| formula | space group | case | method | remark | surface energy [J/m²] |
|---|---|---|---|---|---|
| GeSiC2 | R3m | (11-20) surface, 7.9 Å film | PET-MAD-S 1.6 (machine-learned potential) | - | 2.04 |
| ordered Al0.4Ga0.6P | I-4m2, tetragonal | (100) face, slab thickness = 5.8 Å | GGA-PBE | - | 0.86 |
| anti-CdI2-type tantalum hemicarbide | - | (11-20) face, slab thickness = 6.2 Å | GGA-PBE | doubtful: it includes the strain energy of another functional's geometry | 3.64 |
| NbWO4 | Cmmm, orthorhombic | (010) face, slab thickness = 14.1 Å | GGA-PBEsol | - | 1.19 |
| NbTi2N3 | Immm, orthorhombic | (010) face, slab thickness = 4.3 Å | GGA-PBEsol | doubtful: it includes the strain energy of another functional's geometry | 1.57 |
| NiCoFe2 | P4/mmm, tetragonal | (110) face, slab thickness = 8.1 Å | GGA-PBEsol | - | 2.24 |
| ilmenite zinc metastannate | - | (0001) face, slab thickness = 9.5 Å | GGA-PBE | - | 0.35 |
| RuNiGe2 | P21 | (100) surface, 14.3 Å film | GGA-PBE | - | 1.40 |
| rubidium tetrachlorocadmate | I4/mmm, tetragonal | (100) face, slab thickness = 7.8 Å | GGA-PBEsol | - | 0.18 |
| Ta2NbGe6 | C222 | (001) surface, 6.8 Å film | SevenNet-0 (machine-learned potential) | - | 1.17 |
| antimony telluride | Immm, orthorhombic | (010) face, slab thickness = 12.5 Å | PET-OMat-S (machine-learned potential) | - | 0.14 |
| AgGaO2 | I-42d | (110) surface, 3.6 Å film | GGA-PBEsol | - | 0.52 |